Calculated properties

According to HSE06@PBE, hexagonal lithium phosphide has a computed band gap of 1.37 eV.